First-principles data

## BiS2 [C2/m]
MACE-MPA-0 (machine-learned potential) results
enthalpy of formation: -0.27 eV per atom

## AlCu2Ti3 [Pmmn], (010) surface, 8.3 Å film
EAM (force field) results
E_surf: 1.58 J m-2

## WMoSi2C4 [P3m1], Ga substituting for Si (site 1 of 2), 1 in 8
PET-OMAD-S (machine-learned potential) results
substitution energy: 1.63 eV

## GeSb2Te4 [R3m], sheet, 1 layer
LDA results
cleavage energy: 0.39 J m-2

## β-Ge3N4 [P6_3/m], (0001) surface, 7.8 Å film
revTPSS results
ionization energy: 5.97 eV

## Ga2TeSe [Cm]
PBE+D3(BJ) results
density of states N(E) averaged over approximately E_F ± 0.2 eV: 0.016 states/eV per atom

## TeSe [P4/mmm], (110) surface, 17.2 Å film
GGA-PBEsol results
remark: doubtful
density of states N(E) averaged over approximately E_F ± 0.2 eV: 0.594 states/eV per atom

## ZnHgMgTe3 [P3m1]
GGA-PBE results
conduction-band effective mass: 0.05 m_0

## 2H-SnS2 [P-3m1], sheet, 3 layers
SevenNet-0+D3(BJ) (machine-learned potential) results
cleavage energy: 0.29 J m-2

## Ag3Li [Imm2]
LAK results
remark: doubtful: it includes the strain energy of another functional's geometry
enthalpy of formation: -0.03 eV per atom

## Sc3LaN4 [Cmmm], neutral nitrogen vacancy defect (next to 2 La and 4 Sc), 32-atom cell
GGA-PBE results
mean outward NN displacement Δr around the defect: 0.113 Å
max. displacement of host atoms: 0.255 Å

## Al12As9SbP2 [Pm], neutral aluminum vacancy defect (site 6 of 9), 24-atom cell
HSE06 results
remark: doubtful
net spin magnetisation per cell: 0.499 μB
largest on-site spin moment: 0.087 μB

## GeSi7 [Pm], neutral germanium vacancy defect, 32-atom cell, Ge-rich
LAK results
remark: doubtful: it includes the strain energy of another functional's geometry
formation energy E_f: 4.08 eV

## MoW [Cmmm], (100) surface, 7.8 Å film
GGA-PBE results
calculated electronic band gap: 0.00 eV

## CdZnSe2 [R3m], (11-20) surface, 4.1 Å film
GGA-PBEsol results
E_surf: 0.28 J m-2

## Cs9K3In2As6 [Pm]
GGA-PBE results
crystal density: 3.960 g/cm3
average distance from each atom to its closest neighbor: 3.205 Å
a-axis lattice constant: 10.84 Å
b-axis length: 6.373 Å
c lattice constant: 12.37 Å
conventional unit cell angle β: 101.9 deg

## FeSb [P6_3/mmc]
GGA-PBE results
a-axis lattice constant: 4.016 Å
c lattice constant: 5.009 Å
crystal density: 8.431 g/cm3
average distance from each atom to its closest neighbor: 2.570 Å
minimum nearest-neighbour distance: 2.504 Å
observed: a = 4.06, c = 5.13 Å (NiAs type, composition may deviate from nominal), density = 8.05 g/cm³ (hexagonal, X-ray diffraction)

## CoFeB2 [I-4m2]
MACE-MPA-0 (machine-learned potential) results
single-crystal elastic constant C44: 196.4 GPa

## MoSeTe [P-3m1], sheet, 4 layers
PBE0@PBE results
electron affinity (EA): 3.16 eV

## Ga2In3PAs4 [Imm2]
PET-OMAD-S (machine-learned potential) results
G_VRH: 28.99 GPa
VRH Young's modulus: 74.75 GPa
Poisson's ratio (Voigt–Reuss–Hill average): 0.289
estimated Vickers hardness (empirical correlation): 4.377 GPa
v_L (polycrystal): 4.285 km s⁻¹
transverse elastic wave velocity in the polycrystal: 2.333 km s⁻¹

## Ta2O5 [Cmmm], (010) surface, 19.7 Å film
HSE06@PBE results
ionization energy: 6.87 eV

## FeCo, (010) film, about 12 Å thick ({110} on the underlying cubic axes), with W for the outermost Fe
WC results
magnetic moment: 1.39 μ_B/atom

## Ga2PAs [P3m1], neutral As interstitial, 36-atom cell
PBE+D3(BJ) results
remark: doubtful
net spin magnetisation per cell: 0.487 μB
largest on-site spin moment: 0.073 μB

## Al3MgB8 [P6/mmm], lead at the magnesium position, 1 in 4
GGA-PBE results
substitution energy: 4.01 eV